Computed values

Compound & System & Theory & Remark & Result \\
\hline
F diffusion along the Σ = 9 (221)[1-10] symmetric tilt boundary in body-centered cubic W & - & r2SCAN & this method missed its lab check; may depend on the cell's width & activation energy for diffusion along [1-10] (including any defect formation energy) 1.70 eV; activation energy for diffusion along [11-4] (including any defect formation energy) 1.96 eV; activation energy in the easiest direction minus the bulk value 0.74 eV; Q$_{gb}$,min − Q$_{bulk}$ + E$_{seg}$ -2.94 eV \\
free-standing (112) slab of tetragonal (P42/nmc) HfO$_{2}$ with 8 cation layers & HCl adsorbed on both surfaces at 3 per 36 Å² each, indexed to lattice parameters 3.6, 3.6 and 5.2 Å & r2SCAN+rVV10 & not checked against measurements; it may have no barrier to the lower form; sensitive to the arrangement of H; only metastable & average bond length of 3-fold cation-coordinated OH at the termination with the higher vacuum level 2.26 angstrom; average Bader charge of OH bonded to 3 cations on the surface with the higher vacuum level -0.69 e; average bond distance d$_{avg}$ on the higher-vacuum-level face for H$_{2}$O coordinated by 1 cation 2.15 angstrom; average Bader charge of H$_{2}$O bonded to 1 cation on the surface with the higher vacuum level 0.01 e \\
α-cristobalite SiO2(101) with 4.9 single silanols per nm² & reaction O-Mn(iPr-amd)* + H2O → O-Mn(OH)* + HiPr-amd (co-reactant's ligand exchange; following O-H* + Mn(iPr-amd)2 → O-Mn(iPr-amd)* + HiPr-amd; the grafted Mn is bonded to one O and one OH of the surface; iPr-amd = N,N'-diisopropylacetamidinato), 1.63 nm² cell & r2SCAN+rVV10 & the saddle may be that of another motion & d(H–N) at the TS (bond formed) 2.72 angstrom; d(Mn–O) at the TS (bond formed) 2.36 angstrom; TS bond length of the O–H bond that is cleaved 0.96 angstrom; transition-state interatomic distance of the Mn–N bond broken in the reaction, smaller of two values 2.09 angstrom; transition-state interatomic distance of the Mn–N bond broken in the reaction, larger of two values 2.15 angstrom; lower limit of the transition-state imaginary frequency 128 1/cm \\
non-crystalline In–Ga–Zn oxide with [In]:[Ga]:[Zn] = 1:2:1 & O atom (neighbours Ga at 1.88 Å (which has 3 O), Zn at 1.95 Å (5 O), Zn at 2.06 Å (4 O), In at 2.18 Å (6 O); 2.83 Å from the defect) at an O vacancy (charge +1; the missing O was bonded to 3 Ga; nearest metals Ga at 1.8 Å, Ga at 1.9 Å, Ga at 2.2 Å, Zn at 2.8 Å and Ga at 3.5 Å) & r2SCAN & not checked against measurements; a learned potential made the glass; this form is never the stable one in HSE06 & ¹⁷O a$_{iso}$ -59.2 MHz; smallest-magnitude principal component of the oxygen-17 hyperfine interaction -48.7 MHz; principal value of A(¹⁷O) with the second-largest magnitude -48.9 MHz; largest-magnitude principal value of the ¹⁷O hyperfine tensor -80.0 MHz \\